First-principles data

optB88-vdW run on Li₇TaO₆ (space group R3, rhombohedral), Al replacing Li (Al_{Li}) (site 1 of 3), site fraction 1/14 (remark: doubtful: it includes the strain energy of another functional's geometry) finished: energy of substitution = 3.52 eV
mBEEF run on Al₄Zr₂C₅ (space group C2/m, monoclinic), Cu replacing Al (Cu_{Al}) (site 2 of 2), site fraction 1/12 (remark: doubtful: it includes the strain energy of another functional's geometry) finished: energy of substitution = 3.32 eV
SevenNet-l3i5+D3(BJ) (machine-learned potential) run on TiPdSi (space group Pnma, orthorhombic), Ge replacing Si (Ge_{Si}), site fraction 1/8 finished: energy of substitution = 0.48 eV
DFT (LDA) run on HgZn₃O₄ (space group Pmn2₁, orthorhombic), Se replacing O (Se_{O}) (site 2 of 3), site fraction 1/16 (remark: doubtful: it includes the strain energy of another functional's geometry) finished: energy of substitution = 2.33 eV
DFT-HSE06 run on KIrS₂ (space group R3m, rhombohedral), Se replacing S (Se_{S}) (site 1 of 2), site fraction 1/14 (remark: doubtful: it includes the strain energy of another functional's geometry) finished: energy of substitution = 0.24 eV
DFT (LDA) run on BiIO₄ (space group Pca2₁, orthorhombic), Se replacing O (Se_{O}) (site 2 of 4), site fraction 1/16 (remark: doubtful: it includes the strain energy of another functional's geometry) finished: energy of substitution = 3.40 eV
PET-OMat-S (machine-learned potential) run on LaSc₃Al₈ (space group Cm, monoclinic), Mg replacing Sc (Mg_{Sc}) (next to 12 Al, 3 La and 1 Sc), site fraction 1/9 finished: energy of substitution = 1.00 eV
DFT-HSE06 run on wurtzite InAs (space group P63mc), Hg substituting for In, 1 in 18 (remark: doubtful: it includes the strain energy of another functional's geometry) finished: energy of substitution = 1.58 eV